* amorphous TiO₂ with 4.1 OH/nm², reaction O-H* + Hf(NMe2)4 → O-Hf(NMe2)3* + HNMe2 (Hf(NMe2)4 = tetrakis(dimethylamido)hafnium), 1.46 nm² of surface per supercell: rev-vdW-DF2//r2SCAN+rVV10 (remark: not checked against measurements; one patch of a glass that a learned potential made) ΔE_r for forming the adsorbed products from the non-interacting reactants -2.90 eV, net reaction energy with reactants and products at infinite separation -1.65 eV, ΔE_des (gaseous product) 1.25 eV
* diamond cubic Si [Fd-3m], Te on Si's site, net spin 0 μB at charge +2 and 1 μB at charge +1: hybrid DFT (HSE06) (remark: such values missed their lab check) lattice relaxation energy in charge state +2, starting from the relaxed structure of charge state +1 0.03 eV, Huang-Rhys parameter for charge state +2, from the relaxed geometry of charge state +1 0.73, effective vibrational energy ħΩ of the charge +2 state along the +2/+1 configuration coordinate 38 meV, lattice relaxation energy in charge state +1, starting from the relaxed structure of charge state +2 0.03 eV, Huang-Rhys parameter for charge state +1, from the relaxed geometry of charge state +2 0.71, effective vibrational energy ħΩ of the charge +1 state along the +2/+1 configuration coordinate 37 meV
* bond-breaking step that turns adsorbed AlH₃ into adsorbed AlH₂ plus hydrogen adatom on Al/Ni-terminated NiAl(110): harmonic transition-state theory on r2SCAN+rVV10//rev-vdW-DF2 (remark: the same calculation in rev-vdW-DF2 missed its lab check on barriers) lg(k_fwd/s⁻¹) at 200 °C 13.0, lg(k_fwd/s⁻¹) at 300 °C 13.1, lg(k_fwd/s⁻¹) at 400 °C 13.1, log10(k_rev/s⁻¹) at 300 °C, per site at unit coverages 9.9, log₁₀ of the surface reaction probability per collision from the gas phase at 300 °C 0.0
* gas-phase electron-impact dissociative ionization e + MoCl₄Br → MoCl₄⁺ + Br + 2e: ωB97M-V//ωB97X-D3(BJ) (remark: not checked against measurements) thermodynamic threshold energy at 0 K 9.97 eV